{"formula": "O vacancy decorated with NH near the interface of amorphous HfO2 on amorphous In2O3", "case": "2.4 Å into the amorphous In2O3 from interface 1", "xc": "r2SCAN", "remark": "one site in one model; a metastable level in HSE06; the glass itself may hold the carrier; the passivant doesn't stay bonded at the defect; the same calculation in HSE06 missed its lab check", "transition level above valence band of amorphous In2O3 (+1/0) [eV]": 0.90}